DFT results

amorphous Ru48Si12N40 (melt-quenched) was studied in PBEsol (remark: some light atoms bonded to each other; not fully relaxed; a learned potential made the glass), where its typical distance from each Si atom to its closest Si neighbor equals 3.00 Å, its typical nearest-neighbor distance d$_{NN}$ from Si sites to N atoms equals 1.75 Å, its typical nearest-neighbor distance d$_{NN}$ from Si sites to Ru atoms equals 2.39 Å, its typical distance from each N atom to its closest N neighbor equals 2.66 Å, its typical nearest-neighbor distance d$_{NN}$ from N sites to Ru atoms equals 1.95 Å and its typical distance from each Ru atom to its closest Ru neighbor equals 2.61 Å.